Calculations on Mg-Ti co-doped h-BN-like AlN (16.7% Mg, 16.7% Ti of cation sites), constrained to be planar (epitaxially strained to the (0001) plane of the wurtzite phase at +1% biaxial strain, single Al₃₂Mg₈Ti₈N₄₈ SQS) with r2SCAN+rVV10 yield a mean Bader charge of Al of 2.52 e, a mean Bader charge of Mg of 1.70 e, a mean Bader charge of Ti of 2.04 e and a mean Bader charge of N of -2.31 e. Calculations on In-Gd co-doped h-BN-like AlN (16.7% In, 16.7% Gd of cation sites), constrained to be planar (fully relaxed, single Al₃₂In₈Gd₈N₄₈ SQS) with r2SCAN+rVV10 yield a mean Bader charge of Al of 2.50 e, a mean Bader charge of In of 1.57 e, a mean Bader charge of Gd of 1.87 e and a mean Bader charge of N of -2.24 e. With r2SCAN+rVV10, we obtain for cubic zinc-blende Al₀.₆₇Sc₀.₃₃N with 2.08% of the cations substituted by Mg and 2.08% by Si (fully relaxed, single Al₃₀Sc₁₆SiMgN₄₈ SQS) a mean Bader charge of Al of 2.48 e, a mean Bader charge of Sc of 1.86 e, a mean Bader charge of Mg of 1.69 e, a mean Bader charge of Si of 3.12 e and a mean Bader charge of N of -2.27 e. Calculations on cubic zinc-blende AlN with 12.5% of the cations substituted by Sr and 12.5% by Si (fully relaxed, single Al₃₆Sr₆Si₆N₄₈ SQS) with r2SCAN+rVV10 yield a mean Bader charge of Al of 2.48 e, a mean Bader charge of Si of 3.11 e, a mean Bader charge of Sr of 1.41 e and a mean Bader charge of N of -2.43 e. Calculations on antipolar orthorhombic (Pbca) HfO₂ doped with 12.5 cat.% Al, charge-compensated by oxygen vacancies on 3.12% of the O sites (on a (001) polar-phase template at +2% epitaxial strain, in its own energetically favored orientation, one Hf₂₈Al₄O₆₂ quasirandom configuration) with r2SCAN+rVV10 yield a mean Bader charge of Al of 2.59 e, a mean Bader charge of Hf of 2.72 e and a mean Bader charge of O of -1.40 e.